At the r2SCAN level, MgRuCuGa (space group Pmmm) shows a bulk modulus B_0 of 143 GPa.
According to r2SCAN, MgZrPdCu (space group F-43m) has a bulk modulus B_0 of 120 GPa.
At the r2SCAN level, Gd(SeO3)Cl (space group Pnma) shows a bulk modulus B_0 of 40 GPa.
According to r2SCAN, AgAuF5 (space group P-1) has a bulk modulus B_0 of 32 GPa.
At the r2SCAN level, Fe6Si2B (space group P-62m) shows a bulk modulus B_0 of 208 GPa.
At the r2SCAN level, K8Cr4UO18(NO3)2 (space group P-1) shows a bulk modulus B_0 of 26 GPa.
According to r2SCAN+rVV10, Ba5Ga4Se10 (space group Fmm2) has a bulk modulus B_0 of 38 GPa.
At the r2SCAN level, Ba3Sc2F12 (space group P4/mbm) shows a bulk modulus B_0 of 67 GPa.
At the r2SCAN+rVV10 level, C10H14MnO9 (space group P-1) shows a bulk modulus B_0 of 26 GPa.
According to r2SCAN+U+rVV10, HfVI6 (space group P-31m) has a bulk modulus B_0 of 13 GPa.
According to r2SCAN, BaSr2(BO3)2 (space group C2/m) has a bulk modulus B_0 of 49 GPa.
According to r2SCAN, ZrFeCoGe2 (space group I-4m2) has a bulk modulus B_0 of 147 GPa.